Simulation summary

## SrAuF5 [No. 2]
HSE results
remark: doubtful
hole effective mass (harmonic mean over directions): 1.346 m₀

## KNaZn2P2 [P4mm]
LDA results
remark: doubtful
hole effective mass (harmonic mean over directions): 0.455 m₀

## At2I [No. 5]
optB86b-vdW results
remark: doubtful
hole effective mass (harmonic mean over directions): 1.870 m₀

## Ca2La2O2S3 [No. 12]
r²SCAN results
remark: doubtful
hole effective mass (harmonic mean over directions): 1.029 m₀

## Cu2SiSe3 [Cmc21]
r²SCAN results
hole effective mass (harmonic mean over directions): 0.660 m₀

## SrGeF6 [Fm-3m]
HSE results
remark: doubtful
hole effective mass (harmonic mean over directions): 6.545 m₀

## Sn2SiC3 [Imm2]
HSE results
hole effective mass (harmonic mean over directions): 0.352 m₀

## CaCP2 [No. 166]
r²SCAN results
hole effective mass (harmonic mean over directions): 0.276 m₀

## Rb6Te2SeS [No. 143]
MN15-L results
hole effective mass (harmonic mean over directions): 1.718 m₀

## MgWO4 [No. 88]
LDA results
remark: doubtful
hole effective mass (harmonic mean over directions): 1.720 m₀

## Be2Si2P3Sb [No. 5]
TASK results
hole effective mass (harmonic mean over directions): 0.285 m₀

## Ga3AlSb3As [Pm]
TASK results
hole effective mass (harmonic mean over directions): 0.122 m₀